Calculated properties

Crystal, Symmetry, Method, Volume per atom [Å^3/atom]
Zr5Sn3B, P63/mcm, r²SCAN, 21
Pb3Ti2O7, "Pmmn, no. 59", r²SCAN+rVV10, 14